DFT results

Within DFT-r2SCAN, Ag segregated at the Σ5 (310)[001] symmetric tilt grain boundary in bcc Mo (replacing the most tightly squeezed molybdenum atom, one solute atom for every 0.78 nm²) (remark: this method missed its lab check) is found to have a segregation energy relative to a substitutional site in bulk Mo (negative = favorable segregation) of 0.01 eV.